Within rev-vdW-DF2 on r2SCAN+rVV10 geometries, one Bi atom on free-standing 1H-MoS2 single layer with one column of S (upper and lower) substituted by O (remark: not checked against measurements; assumes that the spin changes freely) is found to have a trans-sheet penetration energy barrier measured from the as-landed position of 6.96 eV.

the (110) surface of zinc blende (F-43m) AlN (with water at a chemical potential of -1.0 eV from a free molecule's energy at 0 K, lowest termination found) was studied in r2SCAN+rVV10 (remark: this method missed its lab check), where its surface energy equals -0.13 J/m².

IrSn2 in Fm-3m (r2SCAN structure) was studied in DFT (PBEsol), where its ballistic conductance per unit area across the (001) plane equals 0.646 ×10¹⁵ S/m², its ballistic conductance per unit area across the (110) plane equals 0.642 ×10¹⁵ S/m² and its ballistic conductance per unit area across the (111) plane equals 0.659 ×10¹⁵ S/m².

A C atom (in C12H33HfN4; bonded to 2 H, N and C; C-N 1.45 Å, C-C 1.53 Å; one of 3 alike) of reacted Hf(NEtMe)4 (turned into C12H33HfN4 (with H from the slab, on O)) on α-quartz SiO2(0001) with 9.7 geminal silanols per nm² (coverage 0.70 per nm²) was studied in r2SCAN ΔSCF on r2SCAN+rVV10 geometries (remark: not checked against measurements; other products may be lower), where its C 1s XPS peak shift in binding energy, referenced to C with bonds to 2 H, N and C in Hf(NEtMe)4 vapour equals -0.19 eV, its initial-state part of the C 1s shift (relative to C bonded to 2 H, N and C in gaseous Hf(NEtMe)4) equals 0.42 eV and its final-state (screening) part of the C 1s shift (relative to C bonded to 2 H, N and C in gaseous Hf(NEtMe)4) equals -0.61 eV.

the gas-phase dissociation Si(SiMe3)Cl2⁻ → Si(SiMe3)Cl⁻ + Cl was studied in ωB97M-V//ωB97X-D3(BJ) (remark: not checked against measurements), where its ΔE_diss(0 K) equals 4.53 eV.

Within r2SCAN+rVV10, the reaction Si2H6(g) → Si2H5* + H* (dissociative adsorption) at the two atoms of one dimer (bare Ge and bare Ge) on clean Si(001)-2×1 (2.36 nm² cell) is found to have a transition-state interatomic distance of the Si–Ge bond made in the reaction of 2.78 Å, a transition-state interatomic distance of the H–Ge bond made in the reaction of 1.65 Å, a R(Si-H) in the transition-state geometry, bond broken of 1.79 Å and a lower bound on the imaginary mode frequency at the first-order saddle point of 206 cm^-1.

Within r2SCAN meta-GGA, an O atom (bonded to 1 Ga and 3 Zn; 3.98 Å from the defect) at interstitial H (charge -1; as a hydroxyl; nearest metals Ga at 2.4 Å, Zn at 2.6 Å, In at 2.7 Å, In at 2.7 Å and Zn at 3.0 Å) in amorphous In-Ga-Zn oxide (In:Ga:Zn = 1:3:6) (remark: such values missed their lab check; a learned potential made the glass; metals trap two of the electrons, and in HSE06 such forms are almost never as stable as charge +1) is found to have a C_Q(¹⁷O) of -2.32 MHz and an electric field gradient asymmetry parameter of 0.82.

A Zn atom (bonded to 4 O; 2.83 Å from the defect) at interstitial H (charge -1; as a hydroxyl; nearest metals Zn at 2.2 Å, Ga at 2.2 Å, Ga at 2.6 Å, Zn at 2.8 Å and In at 3.1 Å) in InGaZnO4 in the amorphous phase was studied in r2SCAN meta-GGA (remark: not checked against measurements; a learned potential made the glass; metals trap two of the electrons, and in HSE06 such forms are almost never as stable as charge +1; includes a lasting rearrangement of the glass; without the cell's charged background, about 0.2 eV higher per unit of positive charge; with the core hole its sign may differ), where its initial-state zinc 1s core-electron binding energy minus its mean value in the film without defects equals -0.11 eV and its initial-state Zn 1s core-level binding energy shift relative to the same atom in the defect-free structure equals 0.10 eV.

The band of the antisymmetric deformation of GeH3 bonded to Ge (2 modes per cell) at the reacting site after the step GeH4(g) + Cl* → GeH3* + HCl(g) (at a surface Ge atom next to Si) on Cl-covered Si(001)-2×1 (2.4 nm² cell) was studied in DFT (PBEsol) (remark: not checked against measurements; the product may have lower forms; rough, from few k-points), where its IR intensity per cell summed over both in-plane directions equals 130 km/mol.

WF4 adsorbed on Si-terminated tetragonal WSi2(112) was studied in detailed balance with unit sticking on r2SCAN+rVV10//rev-vdW-DF2 (remark: the same calculation in rev-vdW-DF2 missed its lab check on binding energies; some starts fell apart, so it may be short-lived), where its log10 of the desorption rate constant in s⁻¹ at 200 °C equals -11.7, its log10 of the desorption rate constant in s⁻¹ at 300 °C equals -6.7 and its log10 of the desorption rate constant in s⁻¹ at 400 °C equals -3.3.

Substitutional In solute on the Co site at the core of a basal-slip ⟨a⟩ edge dislocation in Co in P63/mmc, no. 194 (b = 1/3⟨11-20⟩, ξ ∥ ⟨1-100⟩, gliding on (0001), periodic images of the defect 8.7 Å apart along the line) was studied in RPBE, where its In nearest-neighbour distance in bulk equals 2.61 Å, its Löwdin charge of In in the bulk equals -1.11 e and its Hirshfeld moment on the In atom in the bulk crystal equals 0.11 μ_B.

Within r2SCAN-D4/SMD//B3LYP-D4, the cleavage of the Si–Si bond in the Si cluster model SiH2(OH)-SiH3 by aqueous OH⁻ (3 additional explicit water molecules, 1 M etchant, associative mechanism) (remark: this method missed its lab check) is found to have a Gibbs free energy barrier at 25 °C (largest rise from the reactants or any preceding minimum) of 50.1 kJ mol⁻¹ and a decadic logarithm of the Eyring–Polanyi rate per bond in s⁻¹ at 25 °C with etchant at 1 mol dm⁻³ of 4.0.

Within r2SCAN meta-GGA, S substituting for Si at the coincidence interface of C54 TiSi2(001) with Ru(0001) (most stable site, one solute atom per 0.79 nm², matched at 1:3 surface cells, rotated by 29.9°, Ru strained by 2% and 1.4%, with a the shortest axis and c the longest) (remark: an idealized interface, with no sites tried inside the Ru) is found to have a closest S-Ti separation at the solute atom of 2.43 Å, a closest S-Si separation at the solute atom of 2.57 Å, a q_Bader of the S solute of -1.17 e and a volume of the Voronoi polyhedron around the S solute of 14.4 Å^3.

the cleavage of the Si–Ge bond by aqueous OH⁻ in the SiH2(OH)-Ge(SiH3)3 cluster model of SiGe (1 M etchant, +3 explicit H2O, direct reaction, no adduct formed) was studied in ωB97M-V/SMD//B3LYP-D4 (remark: this method missed its lab check), where its electronic energy of the pre-reaction complex with respect to the separated reactants equals -81.9 kJ mol⁻¹, its electronic energy of the first transition state relative to the separated reactants (Si-O forms, Si-Ge breaks and H transfer) equals -24.3 kJ/mol, its Eel(INT, bond broken, new group on the center) − Eel(separated reactants) equals -137.1 kJ mol⁻¹, its ΔE_elec of the H-transfer transition state TS2 vs. separated reactants equals -85.5 kJ mol⁻¹ and its electronic energy of the product complex relative to the isolated reactants equals -148.7 kJ mol⁻¹.

Within r2SCAN+rVV10, one Sr atom on a free-standing h-BN sheet, one layer thick, with a 21.8° grain boundary built from 5-7 dislocation cores with B-B bonds (at the highest point of the minimum-energy path through the sheet) is found to have a h above the central plane of the sheet of 0.16 Å, a QB(Sr) of 1.45 e, a Sr magnetic moment (Hirshfeld) of 0.11 μ_B, a total spin magnetic moment of 0 μ_B, a shortest Sr–N distance d_min of 2.20 Å and a shortest Sr–B distance d_min of 2.38 Å.

the gas-phase reaction InH2Ph → InH2 + Ph was studied in CCSD(T)//PBE0-D3(BJ) (remark: not checked against measurements), where its bond dissociation enthalpy at 298 K equals 316.2 kJ mol⁻¹.